r²SCAN run on CsNbTeO6(111) (No. 91) finished: surface energy = 1.05 J/m2
r²SCAN run on Pb2HfSnO6(01-15) (No. 146) finished: surface energy = 1.18 J/m2
r²SCAN run on Y2Sc4WN8(10-1) (No. 12) finished: surface energy = 1.98 J/m2
r²SCAN run on TlScW2O8(100) (No. 13) finished: surface energy = 0.14 J/m2
GGA-PBEsol run on HfZn(010) (No. 63) finished: surface energy = 1.72 J/m2
r²SCAN run on Ca2PbZrO6(11-2) (No. 14) finished: surface energy = 1.25 J/m2
r2SCAN+rVV10 run on InGa3S5(11-2) (No. 1) finished: surface energy = 0.52 J/m2
r²SCAN run on strontium tetrafluoroberyllate(001) (No. 88) finished: surface energy = 0.52 J/m2
r²SCAN run on LaNiGe(001) (No. 129), no spin finished: surface energy = 0.44 J/m2
r²SCAN run on Mg2Zr3N5(40-1) (No. 12) finished: surface energy = 1.36 J/m2
r²SCAN run on Na11Zr24N36 (P-31m), (0001) surface finished: surface energy = 1.71 J/m2
r²SCAN run on GeSb (R3m), (0001) surface finished: surface energy = 0.13 J/m2
r²SCAN run on CaPaBi2 (R-3m), (10-14) surface finished: surface energy = 0.53 J/m2
r²SCAN run on RbAgHfTe2S(10-1) (No. 11) finished: surface energy = 0.23 J/m2
r²SCAN run on Sr5Pt6Ga6(111) (No. 229) finished: surface energy = 0.87 J/m2
r²SCAN run on ScNbFeAl3(01-18) (No. 166) finished: surface energy = 1.95 J/m2